Calculated properties

trigonal CrMoCN in P-3m1, neutral N self-interstitial (N_i), 32-atom supercell, referenced to the pure elements / PET-OMAD-S (machine-learned potential) / ΔE_f: 3.25 eV
Hf4ZrSe8Te2, neutral Se vacancy (site 8 of 8) in a sheet, 30-atom cell, from the pure elements / MS1 (remark: doubtful: it includes the strain energy of another functional's geometry) / ΔE_f: 3.32 eV
Ga7AlP8 in Pm, neutral H interstitial, 32-atom cell, from the pure elements / r²SCAN / ΔE_f: 2.01 eV
orthorhombic HfCoSi in Pnma, neutral Co antisite on the Si site (Co_Si), 24-atom supercell, referenced to the pure elements / r²SCAN / ΔE_f: 2.53 eV
rhombohedral Sr3Al2Hf3O12 in R3, neutral O monovacancy (V_O) (site 3 of 4), 40-atom supercell, referenced to the pure elements / MS-PBEl (remark: doubtful: it includes the strain energy of another functional's geometry) / ΔE_f: 6.28 eV
trigonal Pt2Se3Te in P3m1, neutral Te antisite on the Pt site (Te_Pt) (site 4 of 4), 36-atom supercell, referenced to the pure elements / r2SCAN+D3(BJ) / ΔE_f: 1.76 eV
tetragonal Sc2MoO6 in P4_2/mnm, neutral Sc antisite on the Mo site (Sc_Mo), 36-atom supercell, referenced to the pure elements / HSE (remark: doubtful: it includes the strain energy of another functional's geometry) / ΔE_f: 3.58 eV
MgIn2SnO6 in R3, neutral Mg-on-In antisite (site 2 of 2), 40-atom cell, from the pure elements / MACE-MPA-0 (machine-learned potential) / ΔE_f: -1.45 eV
monoclinic Sn4GeSi9 in Cm, neutral Sn monovacancy (V_Sn) (site 1 of 4), 42-atom supercell, referenced to the pure elements / MACE-MPA-0 (machine-learned potential) / ΔE_f: -0.40 eV
cubic MgY2Ag in Fm-3m, neutral Mg antisite on the Ag site (Mg_Ag), 32-atom supercell, referenced to the pure elements / r²SCAN / ΔE_f: 0.14 eV
trigonal CsAgZrF6 in P312, neutral Ar at an interstitial site (Ar_i), 27-atom supercell, referenced to the pure elements / GGA-PBEsol / ΔE_f: 0.26 eV
orthorhombic Mo12Ir2PtAl in Pmm2, neutral H at an interstitial site (H_i), 32-atom supercell, referenced to the pure elements / MS-PBEl (remark: doubtful: it includes the strain energy of another functional's geometry) / ΔE_f: 0.55 eV
Pt2SnBi in P-6m2, neutral N interstitial, 32-atom cell, from the pure elements / HSE (remark: doubtful: it includes the strain energy of another functional's geometry) / ΔE_f: 3.52 eV
trigonal Nb3TiC2Ge2 in P3m1, neutral C self-interstitial (C_i), 32-atom supercell, referenced to the pure elements / MACE-MPA-0 (machine-learned potential) / ΔE_f: 1.32 eV
orthorhombic LaGaSe2 in Pmc2_1, neutral Ga antisite on the La site (Ga_La), 32-atom supercell, referenced to the pure elements / GGA-PBEsol / ΔE_f: 5.00 eV
orthorhombic Ba2CdTe3 in Pnma, neutral Cd monovacancy (V_Cd), 48-atom supercell, referenced to the pure elements / GGA-PBEsol (remark: doubtful) / ΔE_f: 2.43 eV
SrAg2SnS3Se in P1, neutral S interstitial, 32-atom cell, from the pure elements / HSE (remark: doubtful: it includes the strain energy of another functional's geometry) / ΔE_f: 1.07 eV
tetragonal TaMo3 in P4/mmm, neutral Ta antisite on the Mo site (Ta_Mo) (site 2 of 4), 32-atom simulation cell, Mo-rich chemical potentials / r²SCAN / ΔE_f: -0.09 eV
MgPb4S5 in Immm, neutral S vacancy (site 3 of 3), 30-atom cell, from the pure elements / r²SCAN / ΔE_f: 2.33 eV
rhombohedral Mg2ZrSnO6 in R3, neutral Mg monovacancy (V_Mg) (site 2 of 2), 40-atom supercell, referenced to the pure elements / PET-OMat-S (machine-learned potential) / ΔE_f: 8.16 eV
hexagonal Ti5Co3 in P6_3/mcm, neutral Ti self-interstitial (Ti_i), 32-atom simulation cell, Co-rich chemical potentials / r²SCAN / ΔE_f: 1.74 eV
orthorhombic WSSe in Pnnm, neutral W monovacancy (V_W), 24-atom supercell, referenced to the pure elements / r2SCAN+D3(BJ) / ΔE_f: 5.26 eV
tetragonal Hg2Zn2Se3Te in P-4m2, neutral F at an interstitial site (F_i), 32-atom supercell, referenced to the pure elements / r2SCAN+D3(BJ)-ATM (remark: doubtful: it includes the strain energy of another functional's geometry) / ΔE_f: -1.92 eV
Cs2NaCrF6 in Fm-3m, neutral Cr vacancy, 40-atom cell, from the pure elements / HSE (remark: doubtful: it includes the strain energy of another functional's geometry) / ΔE_f: 13.45 eV
orthorhombic Ba4Ag3Cu in Pmm2, neutral Ba monovacancy (V_Ba) (next to 7 Ag), 32-atom supercell, referenced to the pure elements / PET-OMAD-S (machine-learned potential) / ΔE_f: 1.49 eV
orthorhombic Pd6Au5Al in Immm, neutral Au monovacancy (V_Au) (site 2 of 3), 24-atom supercell, referenced to the pure elements / optPBE-vdW (remark: doubtful: it includes the strain energy of another functional's geometry) / ΔE_f: 1.25 eV
cubic ScVF6 in Fm-3m, neutral Sc monovacancy (v_Sc), 32-atom supercell, referenced to the pure elements / r²SCAN (remark: doubtful: the run may have ended in a false, metastable or unconverged electronic or spin state) / ΔE_f: 9.04 eV
cubic ScTaRuIr in F-43m, neutral Ru antisite on the Sc site (Ru_Sc), 32-atom supercell, referenced to the pure elements / PET-OMat-S (machine-learned potential) / ΔE_f: 1.69 eV
tetragonal Nb5Ge2Sb in I4/mcm, neutral Sb antisite on the Nb site (Sb_Nb) (11-fold site), 32-atom supercell, referenced to the pure elements / r2SCAN+SOC (remark: doubtful: it includes the strain energy of another functional's geometry) / ΔE_f: 2.62 eV
Bi2SSe2, neutral Se monovacancy (V_Se) (3-fold site) in a sheet, 35-atom supercell, referenced to the pure elements / MACE-MPA-0 (machine-learned potential) / ΔE_f: 1.45 eV
monoclinic In6AlAs2Sb5 in Cm, neutral In monovacancy (V_In) (site 4 of 6), 42-atom supercell, referenced to the pure elements / r2SCAN+D4 / ΔE_f: 2.64 eV
cubic TaRhNi4 in F-43m, neutral Rh monovacancy (V_Rh), 24-atom supercell, referenced to the pure elements / GGA-PBEsol / ΔE_f: 2.71 eV